First-principles data

P substituting for Si at the (011) twin boundary in C54 TiSi2, one solute atom per 1.13 nm², with a the shortest axis and c the longest
functional: r2SCAN
remark: not checked against measurements
segregation energy from a substitutional site in bulk TiSi2 (negative if bound) (most stable site): 0.03 eV